First-principles data

## RbBa2PtO4 (rubidium barium platinum oxide) (I4/mmm)
r2SCAN results
n(O 2p) per atom summed over filled states: 5.1
occupied O 2p band center relative to the valence band maximum: -2.68 eV

## CeCoSb2 (cerium cobalt antimonide) (P4/nmm)
r2SCAN results
n(Sb 5s) per atom summed over filled states: 1.6
occupied Sb 5s band center relative to the Fermi level: -9.54 eV
n(Sb 5p) per atom summed over filled states: 3.4
occupied Sb 5p band center relative to the Fermi level: -3.01 eV

## Ni-Sn compound NiSn4 (P4/mmm)
r2SCAN results
n(Ni 3d) per atom summed over filled states: 8.9
occupied Ni 3d band center relative to the Fermi level: -2.25 eV
n(Sn 5s) per atom summed over filled states: 1.5
occupied Sn 5s band center relative to the Fermi level: -7.44 eV
n(Sn 5p) per atom summed over filled states: 2.5
occupied Sn 5p band center relative to the Fermi level: -3.60 eV

## SiOCl2 (P-1)
r2SCAN+rVV10 results
n(Si 3p) per atom summed over filled states: 1.0
occupied Si 3p band center relative to the valence band maximum: -4.00 eV
n(O 2p) per atom summed over filled states: 5.1
occupied O 2p band center relative to the valence band maximum: -3.37 eV
n(Cl 3p) per atom summed over filled states: 5.3
occupied Cl 3p band center relative to the valence band maximum: -1.47 eV

## LaAu2Zn5 (Immm)
r2SCAN results
n(La 5d) per atom summed over filled states: 2.6
occupied La 5d band center relative to the Fermi level: -2.28 eV
n(La 4f) per atom summed over filled states: 0.2
occupied La 4f band center relative to the Fermi level: -1.75 eV
n(Au 5d) per atom summed over filled states: 9.7
occupied Au 5d band center relative to the Fermi level: -5.10 eV

## EuRuTeO6 (P-31c)
r2SCAN results
n(Te 5s) per atom summed over filled states: 0.8
occupied Te 5s band center relative to the Fermi level: -10.97 eV
n(Te 5p) per atom summed over filled states: 1.3
occupied Te 5p band center relative to the Fermi level: -7.52 eV
n(O 2p) per atom summed over filled states: 4.9
occupied O 2p band center relative to the Fermi level: -4.75 eV

## Rb4Sc3PaSe8 (rubidium scandium protactinium selenide) (R-3m)
r2SCAN+rVV10 results
n(Se 4p) per atom summed over filled states: 4.9
occupied Se 4p band center relative to the Fermi level: -3.88 eV

## Ta3SnC2 (tantalum tin carbide) (P63/mmc)
r2SCAN results
n(Ta 5d) per atom summed over filled states: 3.9
occupied Ta 5d band center relative to the Fermi level: -4.17 eV
n(Sn 5s) per atom summed over filled states: 1.4
occupied Sn 5s band center relative to the Fermi level: -8.48 eV
n(Sn 5p) per atom summed over filled states: 2.7
occupied Sn 5p band center relative to the Fermi level: -4.58 eV

## Ta3WRu2 (Imma)
r2SCAN results
n(Ta 5d) per atom summed over filled states: 3.8
occupied Ta 5d band center relative to the Fermi level: -3.46 eV
n(W 5d) per atom summed over filled states: 5.1
occupied W 5d band center relative to the Fermi level: -2.89 eV
n(Ru 4d) per atom summed over filled states: 7.3
occupied Ru 4d band center relative to the Fermi level: -3.65 eV

## Zr-Zn-Sn compound Zr3Zn4Sn2 (C2/m)
r2SCAN results
n(Zr 4d) per atom summed over filled states: 3.5
occupied Zr 4d band center relative to the Fermi level: -2.15 eV
n(Zn 3d) per atom summed over filled states: 9.9
occupied Zn 3d band center relative to the Fermi level: -7.83 eV
n(Sn 5s) per atom summed over filled states: 1.4
occupied Sn 5s band center relative to the Fermi level: -8.48 eV

## Sr-Mg-Cu-Ga compound Sr2MgCu3Ga4 (P-4m2)
r2SCAN results
n(Cu 3d) per atom summed over filled states: 9.7
occupied Cu 3d band center relative to the Fermi level: -3.09 eV
n(Ga 4s) per atom summed over filled states: 1.5
occupied Ga 4s band center relative to the Fermi level: -6.08 eV
n(Ga 4p) per atom summed over filled states: 2.8
occupied Ga 4p band center relative to the Fermi level: -2.12 eV

## C10H11ClO4S (P21)
r2SCAN+rVV10 results
n(C 2p) per atom summed over filled states: 2.8
occupied C 2p band center relative to the valence band maximum: -4.37 eV
n(H 1s) per atom summed over filled states: 0.7
occupied H 1s band center relative to the valence band maximum: -5.00 eV
n(O 2p) per atom summed over filled states: 4.6
occupied O 2p band center relative to the valence band maximum: -3.45 eV